Compound, System, Method, Remark, Result
aqueous-phase reaction of Si(OH)F2-OH with F⁻ that breaks the Si–O bond, "associative attack at 1 molar etchant, with 3 more water molecules included explicitly", ωB97M-V/SMD//B3LYP-D4, this method missed its lab check, "Gibbs free energy of the reactant complex relative to the separated reactants at 25 °C 5.4 kJ mol⁻¹; Gibbs energy of activation Δ‡G for TS1 measured from the isolated reactants (formation of the Si-F bond, 25 °C) 16.4 kJ mol⁻¹; ΔG of the first intermediate (adduct) vs. separated reactants at 25 °C -14.0 kJ mol⁻¹; Gibbs energy of the Si–O bond-forming transition state (TS2) at 25 °C measured from the reactants at infinite separation 22.3 kJ mol⁻¹; ΔG(separated reactants → adduct Int2) at 25 °C 20.5 kJ mol⁻¹; Gibbs free energy of TS3 (2 H transfers) relative to the separated reactants at 25 °C 54.2 kJ mol⁻¹"
aqueous cleavage of the Si-O bond of SiF3-OAs(OH)2 (a cluster model of arsenic-doped oxide) by F⁻, "associative attack at 1 molar etchant, with 3 more water molecules included explicitly", LC-ωPBE-D3(BJ)/SMD//B3LYP-D4, this method missed its lab check, "Gibbs free energy of the reactant complex relative to the separated reactants at 25 °C 22.4 kJ mol⁻¹; Gibbs energy of activation Δ‡G for TS1 measured from the isolated reactants (formation of the Si-F bond, 25 °C) 27.2 kJ mol⁻¹; ΔG of the first intermediate (adduct) vs. separated reactants at 25 °C -25.8 kJ mol⁻¹; Gibbs energy of the Si–O bond-forming transition state (TS2) at 25 °C measured from the reactants at infinite separation 1.8 kJ mol⁻¹; ΔG(separated reactants → adduct Int2) at 25 °C -16.7 kJ mol⁻¹; Gibbs free energy of TS3 (3 H transfers) relative to the separated reactants at 25 °C 7.9 kJ mol⁻¹"
Si–H bond cleavage in the silicon cluster model Si(SiH3)3-H by OH⁻ in aqueous solution, "associative attack at 1 molar etchant, with 3 more water molecules included explicitly", ωB97M-V/C-PCM//B3LYP-D4, this method missed its lab check, "Gibbs free energy of the reactant complex relative to the separated reactants at 25 °C 41.8 kJ mol⁻¹; Gibbs energy of activation Δ‡G for TS1 measured from the isolated reactants (formation of the Si-O bond, 25 °C) 44.5 kJ mol⁻¹; ΔG_IM relative to the sum of the isolated reactants (adduct intermediate, T = 25 °C) 28.3 kJ mol⁻¹; free energy of the second transition state (Si–H bond breaking and hydrogen transfer) with respect to the isolated reactants at 25 °C 76.8 kJ mol⁻¹; G_rel of the product complex (25 °C, reference: infinitely separated reactants) -53.6 kJ mol⁻¹"
"Si-H scission by OH⁻ (aq., Si(GeH3)2F-H cluster for SiGe)", "associative attack at 1 molar etchant, with 3 more water molecules included explicitly", LC-ωPBE-D3(BJ)/SMD//B3LYP-D4, this method missed its lab check, "Gibbs free energy of the reactant complex relative to the separated reactants at 25 °C 41.6 kJ mol⁻¹; ΔG_IM relative to the sum of the isolated reactants (adduct intermediate, T = 25 °C) -15.6 kJ mol⁻¹; TS2 free energy referenced to the infinitely separated reactants (Si–H bond rupture and 2-fold H transfer, 25 °C) 40.8 kJ mol⁻¹; G_rel of the product complex (25 °C, reference: infinitely separated reactants) -87.5 kJ mol⁻¹"
"aqueous SiH3-SnH3 + OH⁻ reaction (Si–Sn cleavage, SiGeSn cluster model)", "associative attack at 1 molar etchant, with 3 more water molecules included explicitly", LC-ωPBE-D3(BJ)/SMD//B3LYP-D4, this method missed its lab check, "Gibbs free energy of the reactant complex relative to the separated reactants at 25 °C 33.3 kJ mol⁻¹; Gibbs energy of activation Δ‡G for TS1 measured from the isolated reactants (formation of the Si-O bond, 25 °C) 58.7 kJ mol⁻¹; ΔG of the first intermediate (adduct) vs. separated reactants at 25 °C 48.2 kJ mol⁻¹; ΔG(isolated reactants → transition state 2) for cleavage of the Si–Sn bond at 25 °C 56.6 kJ mol⁻¹; ΔG(IM2) relative to isolated reactants (bond cleaved, new group on central atom, T = 25 °C) 3.9 kJ mol⁻¹; Gibbs free energy of TS3 (H transfer) relative to the separated reactants at 25 °C 23.2 kJ mol⁻¹"
"aqueous oxidation of the Si-H bond of Si(OH)-H on an edge of a ten-atom cage cut from silicon and capped with H, as on a (100) face (a cluster model of silicon) by H2O2", "3 extra explicit H2O, [etchant] = 1 M, multistep oxidation pathway", PBE0-D3(BJ)/SMD//B3LYP-D4, this method missed its lab check, "Gibbs free energy of the reactant complex relative to the separated reactants at 25 °C 17.1 kJ mol⁻¹; ΔG_IM relative to the sum of the isolated reactants (adduct intermediate, T = 25 °C) 72.7 kJ mol⁻¹; Gibbs energy at 25 °C of the second activated complex (formation of H–O, scission of Si–H and O–O, transfer of hydrogen) taking the separated reactants as zero 102.6 kJ mol⁻¹; G_rel of the product complex (25 °C, reference: infinitely separated reactants) -418.2 kJ mol⁻¹"
aqueous oxidation of the Si-H bond of Si(OSiH3)3-H (a cluster model of silicon's native oxide) by H2O2, "3 extra explicit H2O, [etchant] = 1 M, multistep oxidation pathway", r2SCAN-D4/SMD//B3LYP-D4, this method missed its lab check, "Gibbs free energy of the reactant complex relative to the separated reactants at 25 °C 31.9 kJ mol⁻¹; ΔG_IM relative to the sum of the isolated reactants (adduct intermediate, T = 25 °C) 69.0 kJ mol⁻¹; Gibbs energy at 25 °C of the second activated complex (formation of H–O, scission of Si–H and O–O, transfer of hydrogen) taking the separated reactants as zero 67.7 kJ mol⁻¹; G_rel of the product complex (25 °C, reference: infinitely separated reactants) -427.9 kJ mol⁻¹"
H3O⁺-assisted Si–O bond cleavage by HF in the low-k organosilicate cluster model Si(OSiH3)2(CH3)-OSiH3 in aqueous solution, "direct reaction with 1 M pre-associated etchant without forming an adduct, 3 extra explicit solvent waters", r2SCAN-D4/SMD//B3LYP-D4, this method missed its lab check, "Gibbs free energy of the reactant complex relative to the separated reactants at 25 °C 31.1 kJ mol⁻¹; free-energy barrier from the separated reactants at 25 °C for forming Si–F and breaking Si–O with 3 H transfers 82.5 kJ mol⁻¹; G_rel of the product complex (25 °C, reference: infinitely separated reactants) 26.5 kJ mol⁻¹"